{"compound": "Bi2OS2", "space_group": "P4/nmm", "method": "HSE06 + spin-orbit coupling", "intrinsic carrier density at 300 K [cm^-3]": 1.6e+14, "intrinsic carrier density at 600 K [cm^-3]": 1.6e+17, "intrinsic carrier density at 900 K [cm^-3]": 2e+18}